First-principles data

RPBE on r²SCAN geometries gives substitutional aluminum on an titanium site in a-Ru50Ti50 (average over sites) (remark: not checked against measurements; a learned potential made the glass; only 1 site gave a value; sites were chosen for an easy hop of the host's atom) a binding energy to a neighboring Ti vacancy (positive = attractive) of 0.08 eV and a hopping barrier to a neighbouring vacant Ti site of 1.06 eV. DFT (r2SCAN) predicts that substitutional iridium on an titanium site in a-TiN (average over sites) (remark: not checked against measurements; a learned potential made the glass; some hops don't start from their lowest state; some hops differ from the host atom's; sites were chosen for an easy hop of the host's atom) has a binding energy to a neighboring Ti vacancy (positive = attractive) of -0.45 eV and an excess activation energy of vacancy-mediated hopping over Ti's own (hop barrier difference less vacancy binding) of -0.36 eV.